Computed values

Task: estimate the r2SCAN meta-GGA result for the (001) facet of B19 MoRh (top layer Rh, then Mo).
Answer: work function φ 4.81 eV

Task: estimate the r2SCAN meta-GGA result for a random mixed crystal of Nb2Al0.75Ga0.25C (space group P6_3/mmc).
Answer: volume 14.5 A^3/atom

Q: What does r2SCAN meta-GGA give for the Si–Al complex (SiC–AlC) in cubic diamond (C)?
A: The donor level (0/+1) above Ev is 2.12 eV, the acceptor level (-1/0) above Ev is 2.76 eV and the transition level (-3/-1) above Ev is 4.55 eV.

Task: estimate the r2SCAN meta-GGA result for orthorhombic Y2PtS (space group Cmcm).
Answer: volume 22.0 A^3/atom

Q: What does r2SCAN meta-GGA give for the (110) facet of orthorhombic PdSi2 (space group Cmce) (top layer Si, then Pd)?
A: The work function φ is 4.74 eV.

Task: estimate the r²SCAN with HSE06 band edges result for the Ge vacancy (VGe) in orthorhombic Sr2GeO4 (space group Fddd) (remark: further charges may be stable).
Answer: no. of unpaired e⁻ (charge -4) 0.00

Q: What does HSE06 hybrid DFT give for Tm-site Zr (ZrTm) in tetragonal TmOI (space group P4/nmm) (remark: 4f levels left out)?
A: The donor level (0/+1) above Ev is 3.00 eV and the donor level (0/+1) below Ec is 1.28 eV.

Q: What does r²SCAN with HSE06 band edges give for Zn-site Al (AlZn) in triclinic AgZn3GaS5 (space group P1) (Wyckoff site 1a, x = 0.5, y = 0.34, z = 1.0)?
A: The donor level (0/+1) above Ev is 2.82 eV and the donor level (0/+1) below Ec is 0.04 eV.

Q: What does r²SCAN+rVV10 give for a self-trapped electron in Cd4Te2SeS (space group I-42m) (remark: no self-trapped carrier was found)?
A: The energy gain of the trapped state over the delocalized state is 0.00 eV.

Task: estimate the r2SCAN meta-GGA result for the (001) surface of CeAu4Si2 (space group Cmmm) (ending in half a plane of CeAu2 over Au2Si2).
Answer: surface energy γ 1.27 J m-2

Task: estimate the DD-RSH-CAM result for Te vacancy in LaBi3Te6 (space group P21/m) (site 2e at 0.12 0.25 0.48) (remark: further charges may be stable).
Answer: transition level (0/+2) above Ev 0.48 eV and transition level (0/+2) below Ec 0.59 eV

Q: What does HSE06 hybrid DFT give for a random mixed crystal of (Al0.9375Lu0.0625)2O3 (space group R-3c)?
A: The theoretical E_gap with SO coupling is 7.28 eV, the theoretical band gap bowing parameter is 6.86 eV and the optical bowing coefficient including spin–orbit interaction is 11.34 eV.

Q: What does r2SCAN meta-GGA give for a random alloy of ZrZn0.5V1.5 (space group Fd-3m)?
A: The site-averaged size of the atomic-sphere spin moment on zirconium is 0.15 Bohr magnetons and the site-averaged size of the atomic-sphere spin moment on vanadium is 1.06 Bohr magnetons.

Q: What does DD-RSH-CAM give for Si-site Al (AlSi) in tetragonal SiS2 (space group I-42d) (remark: further charges may be stable)?
A: The double donor level (+1/+2) above Ev is 0.31 eV, the double donor level (+1/+2) below Ec is 4.60 eV, the donor level (0/+1) above Ev is 0.74 eV, the donor level (0/+1) below Ec is 4.17 eV, the acceptor level (-1/0) above Ev is 0.95 eV and the acceptor level (-1/0) below Ec is 3.96 eV.

Task: estimate the r2SCAN meta-GGA result for the (001) facet of beta-Ga2O3 (top layer O, then Ga).
Answer: height of occupied surface states above the valence-band maximum (VBM) 1.29 eV and scalar surface stress ½ Tr f (positive if tensile) 0.2 N/m

Q: What does r²SCAN+rVV10 give for the (100) facet of monoclinic Y(NO3)3 (space group P2_1/c) (top layer O, then O and N)?
A: The surface energy γ is 0.12 J m-2.